Simulation summary

compound  symmetry  case  theory  remark  volume [Å³/atom]
orthorhombic Cd3MgS2Te2  Pmm2  -  PBEsol  -  29
tetragonal WCoNi2Al4  P4/mmm  -  PET-OMat-S (machine-learned potential)  doubtful: it relaxed to a cell whose proportions differ from the given one's by over 8%  13
triclinic Na4AlGa3O8  P1  -  MACE-MPA-0 (machine-learned potential)  -  14
epsilon-tricobalt nitride  -  moments aligned ferromagnetically  PBEsol  -  9